Formula & Space group & System & Theory & Remark & Result & experiment \\
\hline
Ba3Ti2O7 & Imm2 & - & r2SCAN & - & enthalpy of formation -3.38 eV/atom & - \\
triclinic NiMo$_2$W$_2$ & No. 1 & biaxial ε$_∥$ = -1.5%, (001) plane & r2SCAN & - & mean density of states in a window of roughly ±0.2 eV centred on E$_F$ 0.979 states/eV per atom; energy difference ΔE with respect to the unstrained lattice 6.513 meV/atom; half-trace of the in-plane stress tensor (compression negative) -4.371 GPa & - \\
monoclinic AuKRbAs & No. 11 & - & r2SCAN & - & electron band mass 0.34 m0 & - \\
rhombohedral Ag$_3$RhSr$_4$ & No. 166 & - & vdW-DF-C09 & - & volume 26.3 Å³ per atom & - \\
tetragonal TaCa$_2$ScO$_6$ & No. 123 & - & r2SCAN & - & computed minimum direct energy gap 2.390 eV & - \\
orthorhombic CoFeIr$_8$ & No. 65 & - & MACE-MPA-0 (machine-learned potential) & - & bulk modulus B 336 GPa & - \\
trigonal Be$_4$Mg$_2$Se$_3$Te$_3$ & No. 156 & same cell size and shape as Cd$_2$Be$_4$Se$_3$Te$_3$ & r2SCAN & doubtful: two programs disagree under PBEsol & electron band mass 0.25 m0 & - \\
tetragonal Pd$_4$Au & No. 139 & - & r2SCAN & - & bulk modulus B 178 GPa & - \\
Pb5GeO8 & P-1 & -1% biaxial strain in the (001) plane & r²SCAN+rVV10 & doubtful & hole effective mass (harmonic mean over directions) 1.532 m0 & - \\
tetragonal SnRu$_2$Y$_3$ & No. 123 & - & r2SCAN & - & elastic tensor component C$_{33}$ 103.5 GPa; elastic tensor component C$_{44}$ 40.17 GPa; ν$_H$ 0.329; polycrystalline longitudinal sound velocity 4.380 km s⁻¹; polycrystalline transverse sound velocity 2.212 km s⁻¹; Debye temperature derived from elastic moduli 264.1 K & - \\
tetragonal MoTi$_2$Ge$_2$ & No. 127 & - & PBEsol & doubtful & elastic tensor component C$_{11}$ 278.9 GPa; elastic tensor component C$_{12}$ 186.7 GPa & - \\
monoclinic Ni$_3$Co$_3$Ge$_2$Si$_4$ & No. 6 & under +3.38% shear between [100] and [010] & MACE-MPA-0 (machine-learned potential) & - & energy difference ΔE with respect to the unstrained lattice 3.931 meV/atom; τ 3.111 GPa & - \\
orthorhombic SnNiPt$_3$Cu$_3$ & No. 38 & - & PBEsol & - & mean density of states in a window of roughly ±0.2 eV centred on E$_F$ 0.548 states/eV per atom & - \\
rhombohedral C$_6$H$_{18}$B$_3$Cl$_6$N$_3$Si$_3$ & No. 161 & - & SevenNet-0+D3(BJ) (machine-learned potential) & - & enthalpy of formation -0.66 eV/atom & - \\
InSiTe$_3$ & - & two-dimensional crystal, -3% in-plane biaxial strain & HSE06 & - & electron band mass 0.35 m0 & - \\
orthorhombic SeO$_2$ & No. 26 & biaxial ε$_∥$ = +1%, (010) plane & GAM & - & absorption edge at α = 10 μm⁻¹ 4.207 eV; R(589 nm) 13.38 %; refractive index n (λ = 589 nm) 2.154; 589 nm extinction coefficient 0.000; refractive index n (λ = 193 nm) 1.814; 193 nm extinction coefficient 1.273 & unstrained SeO2 (P42/mbc): refractive index = 1.76 (at 589 nm) \\
orthorhombic AgRuW$_2$ & No. 25 & 4 GPa & r2SCAN & - & mean density of states in a window of roughly ±0.2 eV centred on E$_F$ 0.702 states/eV per atom; ⟨v$_F$⟩ 4.111 10⁵ m/s & - \\
Ca3CdO4 & Pmmm & - & r²SCANh & - & computed minimum direct energy gap 4.031 eV; median of the energy distribution of optical transitions 9.812 eV & - \\
MgHg2ZnSe4 & Ama2 & - & PBEsol & doubtful: the gap is so narrow that the bands may be inverted & hole effective mass (harmonic mean over directions) 0.091 m0 & - \\
trigonal CsGeBiI$_6$ & No. 162 & - & HSE06 & - & computed bandgap energy 0.92 eV & - \\
rhombohedral In$_5$GaAlN$_7$ & #160 & uniaxially strained by -0.5% along [0001] & r2SCAN & - & electron band mass 0.13 m0 & - \\
tetragonal FeRh$_2$Nb & No. 123 & - & r2SCAN & - & mean density of states in a window of roughly ±0.2 eV centred on E$_F$ 0.754 states/eV per atom; ⟨v$_F$⟩ 3.240 10⁵ m/s; degree of spin polarisation around E$_F$ -57.66 %; highest spin magnetic moment among all atomic sites 3.218 μB; μ$_{orb}$ of the most magnetic element 0.058 μB & - \\
monoclinic VNiO$_4$ & No. 12 & under uniaxial strain of +3% in the [010] direction & HSE06 & - & net magnetization 0.17 μ_B/atom & - \\
tetragonal AlCo$_2$Ta$_2$Sb & No. 122 & - & SevenNet-0 (machine-learned potential) & - & elastic tensor component C$_{44}$ 38.97 GPa; ν$_H$ 0.387; polycrystalline longitudinal sound velocity 4.673 km s⁻¹; polycrystalline transverse sound velocity 2.010 km s⁻¹; Debye temperature derived from elastic moduli 264.0 K & - \\